Computed values

Compound, Symmetry, System, Theory, Result
monoclinic WMo2S6, Cm, -, PBE+D3(BJ), average volume per atom 17.2 Å³/atom
CuPt-ordered Ga2AsSb, R3m, "(11-20) surface, 8.3 Å film", GGA-PBEsol, surface formation energy 0.56 J/m²